{"compound": "tantalum mononitride (TaN)", "space_group": "P-6m2, hexagonal", "system": "free-standing [2-1-10] NW (diameter 0.61 nm), wire stoichiometry Ta4N4, 8 atoms in the 1D unit cell", "method": "PBEsol on rescaled r²SCAN geometries", "remark": "not checked against measurements", "excess energy over the bulk crystal (0 K) [eV/atom]": 1.457, "excess energy per nominal surface area (0 K) [J/m²]": 3.34}
{"compound": "a Ga vacancy with added 3 H near the interface of amorphous SiO2 on amorphous InGaZnO4 (model 2)", "system": "2.4 Å into the amorphous InGaZnO4 from interface 1", "method": "r2SCAN", "remark": "one site in one model; one charge is only metastable; the glass itself may hold the carrier; includes a wider rearrangement of the stack; the same calculation in HSE06 missed its lab check", "transition level above valence band of amorphous InGaZnO4 (+1/0) [eV]": -0.76}
{"compound": "Ta2C", "space_group": "P-3m1", "system": "Si on Ta's site", "method": "RPBE on r²SCAN geometries", "remark": "not checked against measurements", "solution energy (against bulk Si and bulk Ta) [eV]": 2.94}
{"compound": "Ta2N", "space_group": "P-3m1", "system": "randomly placed S atoms on N sites, 12.1 per 100 lattice sites, or 36% of the N sites", "method": "PBEsol", "typical distance from S to the nearest S [Å]": 3.06, "typical distance from S to the nearest N [Å]": 3.19, "typical distance from S to the nearest Ta [Å]": 2.37, "typical distance from N to the nearest N [Å]": 3.10, "typical distance from N to the nearest Ta [Å]": 2.16, "typical distance from Ta to the nearest Ta [Å]": 2.86}
{"compound": "gas-phase bond cleavage in MnH(CO)4⁻ yielding Mn(CO)4 + H⁻", "method": "ωB97M-V//ωB97X-D3(BJ)", "remark": "not checked against measurements; far from the other functionals; a ground state's spin is unsure", "dissociation energy at 0 K [eV]": 4.08}
{"compound": "gas-phase dissociative ionization e⁻ + TaCl3(OtBu) → TaCl2(OtBu) + Cl⁺ + 2 e⁻", "method": "ωB97M-V//ωB97X-D3(BJ)", "remark": "not checked against measurements; spin-contaminated", "thermochemical threshold energy at 0 K [eV]": 17.22}
{"compound": "reactant complex (RC) for the ligand-exchange reaction Al(CH3)2Cl + AlI3 → Al(CH3)ClI + Al(CH3)I2 in the gas phase", "system": "spin singlet", "method": "PBE0-D3(BJ)//ωB97X-D3(BJ)", "remark": "not checked against measurements", "enthalpy at 298 K relative to the separated reactants [kJ/mol]": -124.9}
{"compound": "rock-salt tantalum monocarbide", "space_group": "Fm-3m, cubic", "system": "point defect O_i, at the energy minimum of the migration path", "method": "PBEsol", "remark": "not checked against measurements", "relaxation volume [Å³]": 10.6}
{"compound": "Si(111), each top Si atom capped by one H, after adsorption of 2.6 HF nm⁻²", "system": "removal of one surface atom as SiF2(g), cell area 1.15 nm²", "method": "HSE06//r²SCAN+rVV10", "remark": "not checked against measurements; a rebuilt layer, which a real surface needn't reach; an upper bound", "removal energy (at the easiest site found, with any ligands taken from the surface) [eV]": 1.92}
{"compound": "H interstitial near the amorphous HfO2/amorphous Al2O3 interface", "system": "z = 1.9 Å into a-Al2O3 (z = 0 at interface 2), nearest bonded atoms 1 O at q = +1 and 2 Hf at q = -1", "method": "HSE06", "remark": "one site in one model; shallow levels aren't counted; its depth differs with its charge", "stable charge with the Fermi level at the VBM of amorphous HfO2 [e]": 1, "stable charge with the Fermi level at the CBM of amorphous HfO2 [e]": -1}
{"compound": "isolated neutral B–Ti diatomic system", "system": "lowest electronic state obtained, classical binary collision, repulsive part of the potential only, energy in the centre-of-mass frame", "method": "scalar-relativistic r²SCAN", "remark": "not checked against measurements", "momentum-transfer cross section (at 100 eV) [Å²]": 1.84, "momentum-transfer cross section (at 300 eV) [Å²]": 1.02, "momentum-transfer cross section (at 1000 eV) [Å²]": 0.419, "momentum-transfer cross section (at 3000 eV) [Å²]": 0.163}
{"compound": "Al-doped tetragonal (P42/nmc) HfO2 with Al on 6.25% of cation sites and compensating vacancies on 1.56% of O sites", "system": "coherent with the (111) plane of the polar phase at -1% biaxial strain, in its own most stable orientation, one SQS supercell (Hf30Al2O63)", "method": "r²SCAN+rVV10", "remark": "not checked against measurements; the tetragonal cell is distorted, and is tetragonal only on average", "shortest edge of the pseudocubic cell [Å]": 5.041, "middle edge of the pseudocubic cell [Å]": 5.043, "longest edge of the pseudocubic cell [Å]": 5.179}
{"compound": "amorphous Si3N4 with surface densities of 4.3 NH2 and 4.3 NH per nm²", "system": "reaction [C5H7O2]* + Mo(NtBu)2(NMe2)2 → NMe2* + [C5H7O2]Mo(NtBu)2(NMe2) (Mo(NtBu)2(NMe2)2 = bis(tert-butylimido)bis(dimethylamido)molybdenum) at a full inhibitor layer of acetylacetone (enol) (bound by Hacac + NH2* → C5H7O2* + NH3; 3.4 per nm²), less one molecule per cell,, supercell area of 1.16 nm²", "method": "rev-vdW-DF2//r²SCAN+rVV10", "remark": "not checked against measurements; from a constrained structure, not a true saddle; its edge-sharing tetrahedra may be unusually reactive; one patch of a glass that a learned potential made; the slab has a lower form", "transition-state energy (relative to the separated reactants) [eV]": 3.73}
{"compound": "hydroxylated monoclinic HfO2(-111) surface (2.3 terminal OH/nm², 2.3 bridging OH/nm²)", "system": "Hf atom (in Br2HHfO; bonded to O and 2 Br, and to 3 O of the surface) of the adsorbed product of the step O-HfBr3* + H2O → O-HfBr2(OH)* + HBr (earlier: HfBr4 binds at O-H and loses Br as HBr), surface coverage 0.76 nm⁻²", "method": "PBEsol ΔSCF on r²SCAN+rVV10 geometries", "remark": "its lab check passed, but had no case like this; the product may have lower forms; less sure for a transition metal in a compound", "core-level Hf 4f7/2 binding-energy shift (relative to the substrate's own line) [eV]": 0.42}
{"compound": "polar orthorhombic (Pca21) Hf0.5Zr0.5O2 with Pb on 9.38% of the cation sites and compensating vacancies on 4.69% of the O sites", "system": "stress-free, one quasi-random Zr15Hf14Pb3O61 cell", "method": "r2SCAN", "mean static permittivity (at fixed strain)": 26.8, "static permittivity along the long axis a (at fixed strain)": 22.9, "static permittivity along b (at fixed strain)": 25.8, "static permittivity along the polar axis c (at fixed strain)": 31.8}
{"compound": "the (33-62) twin boundary in WC-type MoP", "method": "r²SCAN + Landauer transport", "remark": "this method missed its lab check on pure metals' clean boundaries", "specific resistance [fΩ m²]": 3.29, "mean electron reflection probability [%]": 67.3, "Landauer conductance per area [×10¹⁵ S/m²]": 0.2043}
{"compound": "dissociation of adsorbed Cu(CH3C(O)CHC(CH2)O)(P(CH3)3) into Cu(P(CH3)3)* and CH3C(O)CHC(CH2)O* on Cu(111)", "method": "harmonic transition-state theory on RPBE//rev-vdW-DF2", "log10 of the forward rate constant in s⁻¹ (200 °C)": 7.6, "log10 of the forward rate constant in s⁻¹ (300 °C)": 8.4, "log10 of the forward rate constant in s⁻¹ (400 °C)": 8.9, "log10 of the backward rate constant in s⁻¹ (300 °C, per site at unit coverages)": 11.2}
{"compound": "MoO2Cl2 adsorbed on bare hexagonal La2O3(0001)", "system": "coverage 0.83 × 10¹⁴ cm⁻², molecular state", "method": "r²SCAN+rVV10", "net Bader charge on the adsorbate [e]": -0.38, "vacuum level shift on adsorption [eV]": 1.24}
{"compound": "aqueous half-reaction [Cu(C3H4N2)2(H2O)4]²⁺ + e⁻ ⇌ [Cu(C3H4N2)2]⁺ + 4 H2O", "system": "ligand, in any protonation state: pyrazole", "method": "ωB97M-V/SMD//B3LYP-D4 with 12 explicit outer waters", "remark": "the method's mean absolute error on like measurements is 0.19 V", "standard reduction potential vs SHE [V]": 0.15}
{"compound": "interstitial N inside the layer in free-standing monolayer 2H-MoSe2", "method": "HSE06", "most stable charge with Fermi level in mid gap [e]": 0.00, "highest stable charge [e]": 1, "lowest stable charge [e]": 0.00}
{"compound": "O-deficient site (V_O) with added S close to the a-Al2O3/a-InGa3Zn2O8 interface", "system": "at a depth of 0.3 Å in amorphous InGa3Zn2O8 from interface 1", "method": "HISS", "remark": "one site in one model; includes a wider rearrangement of the stack; a lower structure may be missing; not checked against measurements", "binding energy (positive if bound) relative to a free S atom (charge +2 before and after) [eV]": 1.09}
{"compound": "Si-terminated TaSi2(10-12) slab with Ga substituted at one Si site 1.9 Å below the surface", "method": "r²SCAN+rVV10 on rescaled rev-vdW-DF2 geometries", "remark": "the same calculation in rev-vdW-DF2 missed its lab check on pure metals", "substitution energy (Ga taken from gaseous GaH3 minus 3/2 H2, Si returned to solid Si) [eV]": -0.82, "segregation energy (from the like site 4.2 Å deep, negative if this site is favored) [eV]": 0.25}
{"compound": "clean Ru(0001)", "system": "reaction [C5H5N]* + Ru(tmm)(CO)3 → [C5H5N]Ru(tmm)(CO)2* + CO (Ru(tmm)(CO)3 = tricarbonyl(trimethylenemethane)ruthenium) at a full inhibitor layer of pyridine (bound by pyridine → pyridine*; 2.5 per nm²), supercell area of 1.57 nm²", "method": "optB88-vdW//r²SCAN+rVV10", "remark": "not checked against measurements; an unconfirmed saddle", "transition-state energy (relative to the separated reactants) [eV]": 1.02, "activation barrier (from the adsorbed state) [eV]": 1.76}
{"compound": "Pca2₁ HfO2 with 3.12% Mg on cation sites, compensated by vacancies on 1.56% of O sites", "system": "film orientation (111), biaxial strain -3%, alloy model: one Hf31MgO63 SQS, domain state: single, tensor axes: 1 = long axis, 3 = P direction from the fluorite reference", "method": "PBEsol", "remark": "not checked against measurements", "piezoelectric constant e33 [C/m²]": -1.85, "piezoelectric constant e31 [C/m²]": -0.97, "piezoelectric constant e32 [C/m²]": -1.53, "piezoelectric constant e15 [C/m²]": -0.12, "piezoelectric constant e24 [C/m²]": 0.75}
{"compound": "near-interface oxygen vacancy at SiO2/4H-SiC(11-20)", "system": "interface 2, depth 4.0 Å into a-SiO2, 2 silicon neighbors", "method": "HSE06", "remark": "one site in one model; this method missed its lab check", "isotropic Si-29 hyperfine coupling of the atom with the most spin (charge state +1) [MHz]": -1177.9}
{"compound": "BMe3 adsorbed on TiN(111), with a full layer of NH in the places of the next N", "system": "coverage 1.08 per nm², intact", "method": "r²SCAN+rVV10", "remark": "an idealized termination", "shortest nonbonded distance from adsorbate H to surface H [Å]": 2.15}
{"compound": "CoAl", "space_group": "Pm-3m", "system": "free-standing 1.06 nm diameter [111] nanowire, 38 atoms per repeat, as Al19Co19", "method": "PBEsol", "remark": "not checked against measurements", "excess energy over the bulk crystal (0 K) [eV/atom]": 0.735, "excess energy per nominal surface area (0 K) [J/m²]": 2.76}
{"compound": "breakdown of CCHCHCHCCHCHC already adsorbed on rhodium (111) into CHCHCHC* and CCHCHC*", "method": "harmonic transition-state theory on r²SCAN+rVV10//rev-vdW-DF2", "remark": "the same calculation in rev-vdW-DF2 missed its lab check on barriers; the slab's lower magnetic state isn't used", "log10 of the forward rate constant in s⁻¹ (200 °C)": -1.3, "log10 of the forward rate constant in s⁻¹ (300 °C)": 1.4, "log10 of the forward rate constant in s⁻¹ (400 °C)": 3.2, "log10 of the backward rate constant in s⁻¹ (300 °C, per site at unit coverages)": 1.9}
{"compound": "pseudomorphic Ir on Au(110)", "method": "rev-vdW-DF2", "remark": "the same calculation in r2SCAN+rVV10 missed its lab check on wetting; includes a change of the substrate itself; a form with a torn or sheared substrate is lower", "energy per atom to add monolayer 1 from the unstrained bulk metal (negative if it wets) [eV]": 1.99, "change in surface energy from the first monolayer, against the bulk metal [J/m²]": 2.64, "binding energy per atom of the first monolayer against free atoms (positive if bound) [eV]": 5.72, "energy per atom to bury the first monolayer under the substrate's top layer [eV]": -0.48}
{"compound": "fcc gold", "system": "point defect Cd_Au", "method": "RPBE", "remark": "the same calculation in PBEsol missed its lab check", "relaxation volume [Å³]": 2.4, "slope of the formation energy with tensile biaxial strain in the (111) plane [meV/%]": -10, "slope of the formation energy with tensile strain under uniaxial stress along [100] [meV/%]": -1}
{"compound": "one Zr atom on free-standing monolayer 1H-MoS2 with two neighbouring S vacancies in the upper face", "method": "r²SCAN+rVV10", "remark": "not checked against measurements", "barrier to pass through the sheet from where it lands (from above) [eV]": 4.20, "barrier to pass through the sheet from where it lands (from below) [eV]": 1.33}
{"compound": "CH2 adsorbed on Ni-terminated δ-Ni2Si(100) (axes b < a < c)", "method": "rev-vdW-DF2", "net Bader charge on the adsorbate [e]": -0.86, "work function change on adsorption (one adsorbate per 1.05 nm²) [eV]": -0.05, "highest harmonic wavenumber of the adsorbate [cm-1]": 3065}